DFT results

With GGA-PBEsol, we obtain for the band of the rock of CH3 bonded to Si (mixed with the antisymmetric Si-C stretch of CH3 bonded to Si; the 2nd highest in wavenumber of 3 such; 2 modes per cell) at the reacting site before the step O-SiMe3* + AlMe2(OiPr) → O-AlMe(OiPr)* + SiMe4 (earlier: SiMe3(NMe2) binds at O-H and loses NMe2 as HNMe2) on hydroxylated (101) face of α-cristobalite SiO2 with 4.9 OH nm⁻² present as single silanols (simulation cell of 1.6 nm²) (remark: not checked against measurements; rough, from few k-points) an infrared intensity (per cell, summed over both in-plane directions) of 90 km/mol.